DFT results

| compound | space group | case | theory | remark | result |
|---|---|---|---|---|---|
| Au9Mg2Mn | P4/mmm, #123 | neutral Mg on the Au site (Mg_Au) (site 1 of 4), 24-atom cell | r2SCAN | - | spin polarisation in the vicinity of the Fermi level -18.94 %; net spin magnetization integrated over the cell 9.054 μ_B; largest on-site spin moment 4.406 μ_B |
| AlFeHfPt (1 1 0) | F-43m, #216 | 4.4 Å film | r2SCAN | doubtful | spin polarisation in the vicinity of the Fermi level -0.53 % |
| ordered WVS2.5Se1.5 | P3m1, #156 | neutral vanadium vacancy defect (Va_V) (next to 6 S), 36-atom cell | optB88-vdW | doubtful | spin polarisation in the vicinity of the Fermi level -13.86 %; net spin magnetization integrated over the cell 2.545 μ_B |
| GaO2V | - | thin (11-20)-oriented layer, about 8 Å thick (on the ordered crystal's own axes), with In for the outermost Ga | r2SCAN | doubtful | spin polarisation in the vicinity of the Fermi level 45.12 %; largest on-site spin moment 1.553 μ_B |
| BaFMnP | P4/nmm, #129 | neutral Mn vacancy defect (Vac_Mn), 32-atom cell | PBEsol | doubtful: the average over energy may be far from the value at the Fermi level itself, and can even change the other way | spin polarisation in the vicinity of the Fermi level -40.61 % |
| Sr2Pt4Ga3As | C222 | Co substituting for Pt (site 1 of 3), 1 in 12 | r2SCAN+rVV10 | - | spin polarisation in the vicinity of the Fermi level -2.29 %; net spin magnetization integrated over the cell 1.513 μ_B; largest on-site spin moment 1.645 μ_B |
| MnSe | R-3m, #166 | - | r2SCAN | not the ground state | spin polarisation in the vicinity of the Fermi level 16.07 %; largest on-site spin moment 4.306 μ_B |
| F3FeIn | Pm-3m, #221 | Hg-for-In substitution (Hg_In), 1 in 8 | r2SCAN+rVV10 | - | spin polarisation in the vicinity of the Fermi level -100 %; net spin magnetization integrated over the cell 33 μ_B; largest on-site spin moment 3.704 μ_B |
| CoFe4Zr5 (1 1 0) | P4/mmm, #123 | 8.8 Å film | r2SCAN+rVV10 | doubtful | spin polarisation in the vicinity of the Fermi level -31.31 % |
| BaFeO4Sr | Cmcm, #63 | - | PBEsol | doubtful | spin polarisation in the vicinity of the Fermi level -64.13 % |
| Au3Mn | - | thin (100)-oriented layer, about 8 Å thick, with Ag for the outermost Au | HSE12s | doubtful | spin polarisation in the vicinity of the Fermi level -16.33 % |
| Ba3Fe2O9Y | P-3m1, #164 | - | r2SCAN | doubtful | spin polarisation in the vicinity of the Fermi level 79.05 % |